Computed values

At the DFT-LDA level, a neutral Ti vacancy defect (Vac_Ti) (next to 4 Sb and 8 Ti) in tetragonal Ti5In2Sb (space group I4/mmm, no. 139) (32-atom simulation cell) shows a density of states within about 0.4 eV of the Fermi level of 1.020 states/eV per atom.

At the rVV10 level, a two-dimensional structure of trigonal PbZnSeTe (space group P3m1, no. 156) (1L) shows a mean electron mass of 0.16 m_e.

According to r2SCAN+SOC, a (11-20)-oriented hexagonal LaHfAu2Ga2 surface (space group P-6m2, no. 187) (4.4 Å thin film) has a work function of 4.2 eV.

According to HSE06 hybrid DFT, tetragonal Ti2Au2AlTl (space group P-4m2, no. 115) has an elastic Debye temperature of 273.8 K.